DFT results

Sr3RhN3(0001) surface (space group #176) (5.3 Å film) was studied in HSE06 (remark: doubtful: it includes the strain energy of another functional's geometry), where its surface energy equals 0.72 J/m².
Mn5Ir(10-10) surface (space group #189) (15.1 Å film) was studied in OFR2, where its density of states within about 0.2 eV of the Fermi level equals 1.150 states/eV per atom.
Within B3LYP, Zn6S4SeTe (space group #8) is found to have a calculated widest gap near the Fermi level of 2.210 eV and a calculated gap between filled and empty levels of 2.210 eV.
Ba4Ag2N(010) surface (space group #11) (3.8 Å film) was studied in HSE06 (remark: doubtful: the cells may differ in a second way, such as a distortion that only some of them made, so their differences needn't come from the stated change), where its density of states within about 0.2 eV of the Fermi level equals 0.990 states/eV per atom.
Within OFR2, MgIrAgIn (space group #216) (remark: doubtful: it includes the strain energy of another functional's geometry) is found to have a formation energy of -0.22 eV per atom.
A neutral Te monovacancy (site 7 of 7) in Pb3CdSn3Te7 (space group #1) (28-atom cell, from the pure elements) was studied in r2SCAN+SOC (remark: doubtful: it includes the strain energy of another functional's geometry), where its formation energy equals 1.95 eV.
ordered Cd0.5Zn0.5S(010) surface (space group #8) (3.9 Å film) was studied in PBEsol+D3, where its electron affinity equals 3.41 eV.
Within PBEsol, a (10-10)-oriented film of Ta2Fe3Co (about 12 Å thick (on the ordered crystal's own axes), with Mo for the outermost Fe) is found to have a mean distance to the nearest neighbour of 2.443 Å, a height between the outermost atoms of 11.30 Å and a distance from a replaced site to the nearest atom of the rest of the film of 2.459 Å.